Computed values

| Formula | Space group | System | Theory | Remark | Hole mass (harmonic mean over directions) [m_e] |
|---|---|---|---|---|---|
| HgNa2F4 | I4/mmm | at 2 GPa | PBE+D4 | - | 0.806 |
| SnCdO3 | Pnma | +2.25% [010] uniaxial strain | mBJ | - | 2.424 |
| TiZr2HfO8 | P2 | +2.25% shear, axes [010] and [001] | PBEsol+U | doubtful | 2.901 |
| GeSi3O8 | C2/m | +2% [001] uniaxial strain | r²SCAN | - | 1.317 |